First-principles data

At the r2SCAN+rVV10 level, the reaction N (adatom) + Si (top layer) → N (top layer) + Si (adatom) (incorporation of an adatom) on clean Si(001)-2×1 (2.36 nm² cell) (remark: not checked against measurements) shows an incorporation energy ΔE (exothermic negative) of -0.40 eV.
According to RPBE//r2SCAN+rVV10, the reaction P (adatom) + Sb (top layer) → P (top layer) + Sb (adatom) (incorporation of an adatom) on clean 2×1 Si(001) with all top-layer sites occupied by antimony (2.36 nm² surface cell) (remark: not checked against measurements; includes a rearrangement of the surface) has an incorporation energy ΔE (exothermic negative) of -0.89 eV.
According to RPBE//r2SCAN+rVV10, the reaction In (adatom) + Si (top layer) → In (top layer) + Si (adatom) (incorporation of an adatom) on clean silicon (001) 2×1 surface under an equibiaxial in-plane strain of +1.5% (2.44 nm² surface cell) (remark: not checked against measurements; includes a change in the dimers' buckling and spins) has an incorporation energy ΔE (exothermic negative) of 0.71 eV.
At the rev-vdW-DF2//r2SCAN+rVV10 level, the reaction Ga (adatom) + As (top layer) → Ga (top layer) + As (adatom) (incorporation of an adatom) on clean 2×1 Si(001) with all top-layer sites occupied by arsenic (2.36 nm² surface cell) (remark: not checked against measurements) shows an incorporation energy ΔE (exothermic negative) of 0.13 eV.
At the r2SCAN+rVV10 level, the reaction Te (adatom) + Ge (top layer) → Te (top layer) + Ge (adatom) (incorporation of an adatom) on clean Si(001)-2×1, with its top layer of Ge (2.36 nm² supercell) (remark: not checked against measurements; includes a rearrangement of the surface) shows an incorporation energy (negative if favourable) of -0.30 eV.
According to HSE06-D3(BJ)//r2SCAN+rVV10, the reaction As (adatom) + Si (top layer) → As (top layer) + Si (adatom) (incorporation of an adatom) on clean silicon (001) 2×1 surface under an equibiaxial in-plane strain of −1.5% (2.29 nm² surface cell) (remark: not checked against measurements) has an incorporation energy ΔE (exothermic negative) of -0.41 eV.
At the r2SCAN+rVV10 level, the reaction Sn (adatom) + Si (top layer) → Sn (top layer) + Si (adatom) (incorporation of an adatom) on clean silicon (001) 2×1 surface under an equibiaxial in-plane strain of +3.0% (2.51 nm² surface cell) (remark: not checked against measurements; includes a rearrangement of the surface) shows an incorporation energy ΔE (exothermic negative) of 0.00 eV.
At the HSE06-D3(BJ)//r2SCAN+rVV10 level, the reaction Si (adatom) + Al (top layer) → Si (top layer) + Al (adatom) (incorporation of an adatom) on adsorbate-free AlN(10$\bar{1}$0) (1.23 nm² surface cell) (remark: not checked against measurements) shows an incorporation energy ΔE (exothermic negative) of 0.12 eV.
According to RPBE//r2SCAN+rVV10, the reaction Bi (adatom) + Si (top layer) → Bi (top layer) + Si (adatom) (incorporation of an adatom) on clean Si(001)-(2×1) surface (2.36 nm² surface cell) (remark: not checked against measurements) has an incorporation energy ΔE (exothermic negative) of 0.03 eV.
At the RPBE//r2SCAN+rVV10 level, the reaction In (adatom) + Ga (top layer) → In (top layer) + Ga (adatom) (incorporation of an adatom) on adsorbate-free GaN(10$\bar{1}$0) (1.32 nm² surface cell) (remark: not checked against measurements; includes a rearrangement of the surface) shows an incorporation energy ΔE (exothermic negative) of 0.91 eV.
According to HSE06-D3(BJ)//r2SCAN+rVV10, the reaction S (adatom) + Ge (top layer) → S (top layer) + Ge (adatom) (incorporation of an adatom) on clean Si(001)-2×1, with its top layer of Ge (2.36 nm² cell) (remark: not checked against measurements) has an incorporation energy (negative if favourable) of -0.36 eV.
At the HSE06-D3(BJ)//r2SCAN+rVV10 level, the reaction Be (adatom) + In (top layer) → Be (top layer) + In (adatom) (incorporation of an adatom) on clean InP(110) slab (1.47 nm² supercell) (remark: not checked against measurements) shows an incorporation energy (negative if favourable) of -1.81 eV.